{"formula": "Cd2 Pb4 Se3 Te3", "sg": "Cm", "xc": "DFT-PBEsol", "remark": "doubtful", "mean electron effective mass [m_e]": 0.19}